Simulation summary

compound, system, functional, highest kinetic energy reached by any atom except the primary knock-on atom after a recoil of 11.9 eV [eV], highest kinetic energy reached by any atom except the primary knock-on atom after a recoil of 14.3 eV [eV], highest kinetic energy reached by any atom except the primary knock-on atom after a recoil of 17.2 eV [eV], highest kinetic energy reached by any atom except the primary knock-on atom after a recoil of 20.6 eV [eV], highest kinetic energy reached by any atom except the primary knock-on atom after a recoil of 24.8 eV [eV], highest kinetic energy reached by any atom except the primary knock-on atom after a recoil of 29.7 eV [eV]
hafnium(IV) oxide, "oxygen recoil atom, baddeleyite-type monoclinic phase, a < b < c, β = 99°, 3 Hf neighbours, 192 atoms at 0 K, PKA launched ≈3° from [-100], at 59° to the closest bond vector, impact parameter 1.0 Å to the Hf atom 3.4 Å along the path", r²SCAN molecular dynamics, 2.3, 2.8, 3.2, 3.6, 4.1, 3.9